Relaxed structures from a DFT study of Cr on W's site at the ⟨100⟩ edge dislocation in W (Im-3m)

They can include metastable forms and reference structures, such as a clean host or a free molecule. Learned potentials proposed many of the starting structures, and made any amorphous part.

The defect in the dipole's cell (CrW587), relaxed in PBEsol with the first 384 atoms held:
588
Lattice="33.445 0 0 0.0809 31.2054 2.2307 0 0 8.9226" pbc="T T T"
W 2.45 0.112 2.232
W 15.821 0.064 2.232
W 5.795 0.27 2.232
W 12.425 0.322 2.232
W 9.115 0.389 2.233
W 17.658 2.068 2.232
W 0.664 2.185 2.232
W 3.999 2.333 2.232
W 14.274 2.309 2.232
W 7.396 2.539 2.232
W 10.779 2.627 2.232
W 22.636 4.068 2.231
W 25.859 4.076 2.231
W 19.402 4.161 2.232
W 29.096 4.163 2.231
W 16.137 4.323 2.232
W 32.348 4.284 2.231
W 2.171 4.414 2.232
W 12.809 4.541 2.233
W 5.481 4.56 2.232
W 8.957 4.834 2.232
W 21.084 6.326 2.231
W 24.266 6.288 2.231
W 27.449 6.329 2.231
W 17.896 6.437 2.232
W 30.641 6.422 2.231
W 0.392 6.541 2.232
W 14.69 6.59 2.232
W 3.595 6.667 2.232
W 11.393 6.681 2.233
W 6.807 6.814 2.232
W 22.718 8.534 2.231
W 25.854 8.534 2.232
W 19.59 8.608 2.232
W 28.993 8.598 2.231
W 16.487 8.743 2.232
W 32.126 8.707 2.232
W 1.792 8.837 2.232
W 13.454 8.913 2.232
W 4.85 8.987 2.232
W 7.802 9.185 2.233
W 10.563 9.183 2.232
W 21.205 10.814 2.231
W 24.3 10.77 2.231
W 27.401 10.803 2.231
W 18.135 10.932 2.232
W 30.495 10.9 2.231
W 0.12 11.032 2.232
W 15.109 11.109 2.232
W 3.159 11.185 2.232
W 12.132 11.34 2.232
W 6.156 11.366 2.233
W 9.147 11.52 2.232
W 22.769 13.034 2.231
W 25.846 13.027 2.231
W 19.71 13.134 2.232
W 28.918 13.105 2.231
W 31.969 13.237 2.232
W 16.683 13.304 2.232
W 1.557 13.392 2.232
W 13.679 13.516 2.232
W 4.576 13.559 2.232
W 7.603 13.698 2.233
W 10.657 13.694 2.232
W 18.22 15.505 2.232
W 33.437 15.603 2.232
W 15.21 15.702 2.232
W 3.022 15.76 2.233
W 6.063 15.893 2.233
W 9.124 15.944 2.233
W 12.184 15.875 2.233
W 1.46 17.969 2.232
W 4.512 18.101 2.233
W 13.72 18.072 2.232
W 7.584 18.179 2.233
W 10.661 18.172 2.233
W 2.935 20.306 2.233
W 6.028 20.403 2.233
W 9.13 20.437 2.233
W 12.224 20.392 2.233
W 4.436 22.608 2.233
W 13.839 22.598 2.232
W 7.576 22.673 2.232
W 10.712 22.672 2.233
W 2.789 24.784 2.233
W 5.981 24.877 2.233
W 9.164 24.918 2.233
W 12.345 24.88 2.233
W 4.334 27.044 2.233
W 14.027 27.045 2.232
W 7.571 27.131 2.233
W 10.794 27.138 2.233
W 2.628 29.161 2.232
W 5.926 29.295 2.233
W 12.462 29.318 2.232
W 9.198 29.371 2.233
W 0.782 0.036 4.463
W 4.119 0.189 4.463
W 14.101 0.205 4.463
W 7.46 0.346 4.463
W 10.766 0.388 4.463
W 32.454 2.115 4.462
W 15.971 2.182 4.463
W 2.324 2.257 4.463
W 5.684 2.424 4.463
W 12.457 2.529 4.462
W 9.075 2.605 4.463
W 21.022 4.102 4.462
W 24.245 4.059 4.462
W 27.475 4.113 4.462
W 17.77 4.238 4.462
W 30.719 4.221 4.462
W 0.532 4.348 4.462
W 14.488 4.428 4.463
W 3.808 4.481 4.462
W 7.179 4.674 4.463
W 10.594 4.912 4.462
W 22.674 6.297 4.462
W 25.855 6.3 4.462
W 19.489 6.374 4.462
W 29.042 6.37 4.462
W 16.29 6.512 4.463
W 32.237 6.48 4.462
W 1.988 6.603 4.462
W 5.187 6.731 4.463
W 13.061 6.655 4.463
W 8.479 6.904 4.462
W 24.284 8.525 4.462
W 21.151 8.563 4.462
W 27.423 8.559 4.462
W 30.56 8.65 4.462
W 18.032 8.67 4.462
W 0.24 8.77 4.463
W 14.951 8.826 4.463
W 3.329 8.908 4.463
W 11.968 9.009 4.462
W 6.335 9.067 4.464
W 9.197 9.36 4.463
W 22.75 10.782 4.462
W 25.85 10.777 4.462
W 28.95 10.845 4.462
W 19.666 10.865 4.462
W 16.614 11.014 4.463
W 32.033 10.962 4.462
W 1.644 11.107 4.463
W 13.614 11.212 4.463
W 4.661 11.273 4.463
W 7.637 11.475 4.463
W 10.658 11.481 4.463
W 24.307 13.019 4.462
W 21.236 13.073 4.462
W 27.384 13.057 4.462
W 18.192 13.211 4.462
W 30.446 13.166 4.462
W 0.043 13.313 4.463
W 15.179 13.408 4.463
W 3.068 13.475 4.463
W 6.085 13.639 4.463
W 12.176 13.619 4.463
W 9.13 13.722 4.463
W 31.923 15.524 4.463
W 16.715 15.603 4.463
W 1.507 15.683 4.463
W 4.54 15.831 4.463
W 13.7 15.797 4.463
W 7.59 15.933 4.464
W 10.656 15.926 4.463
W 2.984 18.04 4.463
W 15.238 17.995 4.463
W 12.194 18.133 4.463
W 6.046 18.15 4.464
W 9.123 18.187 4.464
W 13.764 20.341 4.463
W 4.48 20.361 4.463
W 7.579 20.429 4.463
W 10.68 20.424 4.464
W 2.869 22.557 4.463
W 6.007 22.647 4.463
W 12.279 22.643 4.463
W 9.146 22.681 4.463
W 4.387 24.836 4.464
W 13.94 24.833 4.463
W 7.574 24.906 4.463
W 10.756 24.91 4.463
W 2.711 26.986 4.463
W 5.955 27.093 4.463
W 9.185 27.148 4.463
W 12.408 27.104 4.463
W 4.28 29.231 4.463
W 14.113 29.237 4.463
W 7.566 29.345 4.463
W 10.829 29.363 4.463
W 2.45 0.112 6.693
W 15.821 0.064 6.694
W 5.795 0.27 6.694
W 12.425 0.322 6.694
W 9.115 0.389 6.694
W 17.658 2.068 6.693
W 0.664 2.185 6.693
W 3.999 2.333 6.693
W 14.274 2.309 6.694
W 7.396 2.539 6.694
W 10.779 2.627 6.694
W 22.636 4.068 6.693
W 25.859 4.076 6.693
W 19.402 4.161 6.693
W 29.096 4.163 6.693
W 16.137 4.323 6.693
W 32.348 4.284 6.693
W 2.171 4.414 6.693
W 12.809 4.541 6.694
W 5.481 4.56 6.694
W 8.957 4.834 6.694
W 21.084 6.326 6.693
W 24.266 6.288 6.693
W 27.449 6.329 6.693
W 17.896 6.437 6.693
W 30.641 6.422 6.693
W 0.392 6.541 6.693
W 14.69 6.59 6.693
W 3.595 6.667 6.693
W 11.393 6.681 6.694
W 6.807 6.814 6.693
W 22.718 8.534 6.693
W 25.854 8.534 6.693
W 19.59 8.608 6.693
W 28.993 8.598 6.693
W 16.487 8.743 6.693
W 32.126 8.707 6.693
W 1.792 8.837 6.693
W 13.454 8.913 6.693
W 4.85 8.987 6.694
W 7.802 9.185 6.694
W 10.563 9.183 6.694
W 21.205 10.814 6.693
W 24.3 10.77 6.692
W 27.401 10.803 6.693
W 18.135 10.932 6.693
W 30.495 10.9 6.693
W 0.12 11.032 6.693
W 15.109 11.109 6.693
W 3.159 11.185 6.693
W 12.132 11.34 6.693
W 6.156 11.366 6.694
W 9.147 11.52 6.694
W 22.769 13.034 6.693
W 25.846 13.027 6.693
W 19.71 13.134 6.693
W 28.918 13.105 6.693
W 31.969 13.237 6.693
W 16.683 13.304 6.693
W 1.557 13.392 6.693
W 13.679 13.516 6.694
W 4.576 13.559 6.694
W 7.603 13.698 6.694
W 10.657 13.694 6.694
W 18.22 15.505 6.693
W 33.437 15.603 6.694
W 15.21 15.702 6.693
W 3.022 15.76 6.694
W 6.063 15.893 6.694
W 9.124 15.944 6.694
W 12.184 15.875 6.694
W 1.46 17.969 6.694
W 4.512 18.101 6.694
W 13.72 18.072 6.694
W 7.584 18.179 6.694
W 10.661 18.172 6.694
W 2.935 20.306 6.694
W 6.028 20.403 6.694
W 9.13 20.437 6.694
W 12.224 20.392 6.694
W 4.436 22.608 6.694
W 13.839 22.598 6.694
W 7.576 22.673 6.694
W 10.712 22.672 6.694
W 2.789 24.784 6.694
W 5.981 24.877 6.694
W 9.164 24.918 6.694
W 12.345 24.88 6.694
W 4.334 27.044 6.694
W 14.027 27.045 6.694
W 7.571 27.131 6.694
W 10.794 27.138 6.694
W 2.628 29.161 6.694
W 5.926 29.295 6.694
W 12.462 29.318 6.694
W 9.198 29.371 6.694
W 0.782 0.036 8.924
W 4.119 0.189 8.924
W 14.101 0.205 8.925
W 7.46 0.346 8.925
W 10.766 0.388 8.925
W 32.454 2.115 8.924
W 15.971 2.182 8.924
W 2.324 2.257 8.924
W 5.684 2.424 8.925
W 12.457 2.529 8.924
W 9.075 2.605 8.925
W 21.022 4.102 8.924
W 24.245 4.059 8.924
W 27.475 4.113 8.924
W 17.77 4.238 8.924
W 30.719 4.221 8.924
W 0.532 4.348 8.924
W 14.488 4.428 8.925
W 3.808 4.481 8.924
W 7.179 4.674 8.924
W 10.594 4.912 8.924
W 22.674 6.297 8.924
W 25.855 6.3 8.924
W 19.489 6.374 8.924
W 29.042 6.37 8.923
W 16.29 6.512 8.924
W 32.237 6.48 8.924
W 1.988 6.603 8.924
W 5.187 6.731 8.925
W 13.061 6.655 8.925
W 8.479 6.904 8.924
W 24.284 8.525 8.924
W 21.151 8.563 8.924
W 27.423 8.559 8.924
W 30.56 8.65 8.924
W 18.032 8.67 8.924
W 0.24 8.77 8.924
W 14.951 8.826 8.924
W 3.329 8.908 8.924
W 11.968 9.009 8.924
W 6.335 9.067 8.925
W 9.196 9.36 8.925
W 22.75 10.782 8.924
W 25.85 10.777 8.924
W 28.95 10.845 8.924
W 19.666 10.865 8.924
W 16.614 11.014 8.925
W 32.033 10.962 8.924
W 1.644 11.107 8.925
W 13.614 11.212 8.924
W 4.661 11.273 8.925
W 7.637 11.475 8.925
W 10.658 11.481 8.925
W 24.307 13.019 8.924
W 21.236 13.073 8.924
W 27.384 13.057 8.924
W 18.192 13.211 8.924
W 30.446 13.166 8.924
W 0.043 13.313 8.925
W 15.179 13.408 8.924
W 3.068 13.475 8.924
W 6.085 13.639 8.925
W 12.176 13.619 8.925
W 9.13 13.722 8.925
W 31.923 15.524 8.924
W 16.715 15.603 8.924
W 1.507 15.683 8.924
W 4.54 15.831 8.924
W 13.7 15.797 8.924
W 7.59 15.933 8.924
W 10.656 15.926 8.924
W 2.984 18.04 8.924
W 15.238 17.995 8.924
W 12.194 18.133 8.924
W 6.046 18.15 8.924
W 9.123 18.187 8.924
W 13.764 20.341 8.924
W 4.48 20.361 8.924
W 7.579 20.429 8.924
W 10.68 20.424 8.924
W 2.869 22.557 8.924
W 6.007 22.647 8.924
W 12.279 22.643 8.924
W 9.146 22.681 8.924
W 4.387 24.836 8.924
W 13.94 24.833 8.924
W 7.574 24.906 8.924
W 10.756 24.91 8.924
W 2.711 26.986 8.924
W 5.955 27.093 8.924
W 9.185 27.148 8.924
W 12.408 27.104 8.924
W 4.28 29.231 8.924
W 14.113 29.237 8.924
W 7.566 29.345 8.924
W 10.829 29.363 8.924
W 24.232 1.834 2.231
W 20.968 1.887 2.232
W 27.503 1.909 2.231
W 30.801 2.044 2.232
W 21.247 15.333 2.231
W 24.306 15.266 2.231
W 27.365 15.317 2.23
W 30.407 15.447 2.231
W 22.775 17.519 2.229
W 25.825 17.517 2.23
W 19.752 17.69 2.231
W 28.851 17.65 2.231
W 31.871 17.815 2.231
W 16.747 17.902 2.232
W 24.283 19.704 2.226
W 27.272 19.847 2.229
W 21.295 19.861 2.229
W 30.27 20.021 2.232
W 18.319 20.096 2.231
W 33.309 20.174 2.232
W 15.294 20.275 2.232
W 22.856 22.006 2.235
W 25.625 22.029 2.233
W 28.579 22.22 2.232
W 19.971 22.291 2.233
W 31.638 22.369 2.233
W 1.303 22.499 2.232
W 16.941 22.464 2.232
W 26.623 24.392 2.216
W 22.052 24.514 2.227
W 29.836 24.538 2.234
W 18.742 24.615 2.232
W 33.038 24.666 2.232
W 15.534 24.769 2.232
W 24.468 26.351 2.212
W 27.947 26.64 2.228
W 20.631 26.654 2.232
W 31.259 26.792 2.232
W 1.082 26.923 2.232
W 17.296 26.883 2.232
W 22.653 28.576 2.234
W 26.028 28.657 2.23
W 19.163 28.893 2.231
W 29.427 28.87 2.231
W 32.764 29.021 2.232
W 15.773 29.138 2.232
W 24.314 30.813 2.232
W 21.005 30.884 2.231
W 27.631 30.931 2.23
W 17.61 31.141 2.232
W 30.977 31.093 2.232
W 22.602 1.842 4.462
W 25.863 1.858 4.462
W 19.318 1.968 4.462
W 29.149 1.974 4.463
W 22.774 15.282 4.462
W 25.839 15.276 4.462
W 19.73 15.409 4.462
W 28.888 15.376 4.462
W 24.3 17.491 4.462
W 21.254 17.586 4.462
W 27.343 17.57 4.462
W 30.36 17.733 4.462
W 18.251 17.798 4.462
W 33.386 17.894 4.462
W 22.773 19.725 4.462
W 25.791 19.737 4.462
W 28.767 19.935 4.462
W 19.815 19.991 4.462
W 31.785 20.1 4.462
W 1.396 20.244 4.463
W 16.814 20.192 4.462
W 24.228 21.86 4.462
W 27.092 22.141 4.462
W 21.455 22.188 4.462
W 30.1 22.298 4.462
W 18.476 22.38 4.462
W 33.19 22.437 4.463
W 15.397 22.537 4.463
W 24.957 24.311 4.463
W 20.374 24.547 4.462
W 28.236 24.475 4.462
W 31.443 24.603 4.463
W 1.193 24.727 4.463
W 17.14 24.695 4.463
W 22.833 26.297 4.463
W 26.256 26.53 4.462
W 29.619 26.724 4.463
W 18.947 26.775 4.462
W 32.898 26.858 4.463
W 15.661 26.968 4.463
W 24.355 28.589 4.462
W 20.972 28.675 4.463
W 27.746 28.779 4.462
W 31.103 28.949 4.463
W 17.462 29.023 4.462
W 0.975 29.092 4.463
W 22.664 30.817 4.462
W 25.968 30.856 4.462
W 19.33 31 4.462
W 29.308 31.015 4.462
W 32.646 31.17 4.463
W 24.233 1.833 6.693
W 20.968 1.888 6.693
W 27.503 1.909 6.693
W 30.8 2.043 6.693
W 21.247 15.333 6.694
W 24.306 15.265 6.693
W 27.365 15.317 6.693
W 30.406 15.447 6.693
W 22.775 17.519 6.695
W 25.825 17.517 6.694
W 28.851 17.65 6.693
W 19.752 17.69 6.694
W 31.871 17.815 6.693
W 16.747 17.902 6.693
W 24.283 19.704 6.698
W 27.272 19.847 6.694
W 21.295 19.86 6.695
W 30.27 20.021 6.693
W 18.319 20.096 6.693
W 33.309 20.174 6.693
W 15.294 20.275 6.693
W 22.855 22.005 6.688
W 25.625 22.029 6.69
W 28.579 22.22 6.692
W 19.971 22.291 6.692
W 31.638 22.369 6.693
W 1.303 22.499 6.693
W 16.941 22.464 6.693
W 26.623 24.392 6.709
W 22.052 24.513 6.695
W 29.836 24.538 6.691
W 18.742 24.615 6.694
W 33.038 24.666 6.693
W 15.534 24.77 6.693
W 24.468 26.351 6.712
W 27.947 26.64 6.697
W 20.631 26.653 6.693
W 31.259 26.792 6.693
W 1.082 26.923 6.693
W 17.296 26.883 6.693
W 22.653 28.576 6.691
W 26.028 28.657 6.694
W 19.163 28.893 6.693
W 29.427 28.87 6.694
W 32.764 29.021 6.693
W 15.773 29.138 6.693
W 24.314 30.813 6.692
W 21.005 30.884 6.693
W 27.631 30.931 6.694
W 17.61 31.141 6.693
W 30.977 31.093 6.693
W 22.602 1.842 8.923
W 25.863 1.858 8.923
W 19.318 1.968 8.924
W 29.149 1.974 8.924
W 22.775 15.285 8.923
W 25.838 15.278 8.923
W 19.732 15.411 8.924
W 28.888 15.377 8.923
W 24.3 17.498 8.923
W 21.259 17.596 8.923
W 27.339 17.577 8.923
W 30.359 17.733 8.924
W 18.251 17.798 8.924
W 33.386 17.894 8.924
W 22.787 19.76 8.923
W 25.78 19.769 8.923
W 28.767 19.935 8.924
W 19.814 19.99 8.924
W 31.785 20.1 8.924
W 1.396 20.244 8.924
W 16.814 20.193 8.923
W 24.235 21.987 8.923
W 27.094 22.15 8.923
W 21.455 22.184 8.924
W 30.102 22.298 8.924
W 18.476 22.38 8.924
W 33.191 22.436 8.924
W 15.397 22.537 8.924
Cr 25.133 24.276 8.927
W 20.373 24.545 8.923
W 28.259 24.472 8.924
W 31.447 24.602 8.924
W 1.194 24.727 8.924
W 17.14 24.695 8.924
W 22.818 26.317 8.925
W 26.224 26.494 8.924
W 29.621 26.723 8.924
W 18.948 26.775 8.923
W 32.898 26.859 8.924
W 15.662 26.969 8.924
W 24.353 28.589 8.923
W 20.975 28.675 8.924
W 27.731 28.768 8.924
W 31.104 28.949 8.924
W 17.462 29.023 8.924
W 0.975 29.092 8.924
W 22.664 30.816 8.923
W 25.967 30.855 8.924
W 19.329 31.001 8.924
W 29.305 31.013 8.924
W 32.645 31.17 8.924
